Computed values

| Compound | System | Theory | Remark | Result |
|---|---|---|---|---|
| reaction Ru(cymene)(tmm)* → Ru(cymene)* + tmm* on Ru(0001) precovered with 5.0 O per nm² | 1.59 nm² cell, cymene: p-cymene, tmm: trimethylenemethane | RPBE//rev-vdW-DF2 | the path may rise further; only an estimate, as no saddle converged; the reactant is unbound in this method, so this means little | activation barrier from the adsorbed reactant 0.67 eV |
| elementary step RhF* → Rh* + F* on Rh(111) in the presence of 11.9 preadsorbed Zn* per nm² | 1.01 nm² cell | r2SCAN+rVV10//rev-vdW-DF2 | the same calculation in rev-vdW-DF2 missed its lab check on clean surfaces' barriers; the slab's lower magnetic state isn't used | activation barrier from the adsorbed reactant 0.13 eV; energy of the transition state less that on the clean surface, both relative to the gas -2.28 eV |
| SiH<sub>2</sub>N(CH<sub>3</sub>)<sub>2</sub>–H bond-breaking step SiH<sub>3</sub>N(CH<sub>3</sub>)<sub>2</sub>* → SiH<sub>2</sub>N(CH<sub>3</sub>)<sub>2</sub>* + H* on Ni-terminated δ-Ni<sub>2</sub>Si(100) (b < a < c) with 13.4 Si nm⁻² preadsorbed | 1.05 nm² cell | RPBE//rev-vdW-DF2 | the surface itself rearranges; the reactant is unbound in this method, so this means little | activation barrier from the adsorbed reactant 0.52 eV |
| ligand dissociation (Al(CH<sub>3</sub>CH(CH<sub>2</sub>)CH<sub>3</sub>)3Cl* → Al(CH<sub>3</sub>CH(CH<sub>2</sub>)CH<sub>3</sub>)2Cl* + CH<sub>3</sub>CH(CH<sub>2</sub>)CH<sub>3</sub>*) on the Al termination of NiAl(100) | - | rev-vdW-DF2 | this method missed its lab check | activation barrier from the adsorbed reactant 0.34 eV |